Within EV93, a neutral Se-on-Sb antisite in β-KP2SbSe6 (40-atom cell) is found to have a net spin moment of the cell of 0.997 μB and a largest spin moment on one atom of 0.285 μB.

Within Hartree-Fock, a neutral Zr vacancy (8-fold site) in Zr3PbO8 (I-42m) (24-atom cell) is found to have a net spin moment of the cell of 4 μB and a largest spin moment on one atom of 0.944 μB.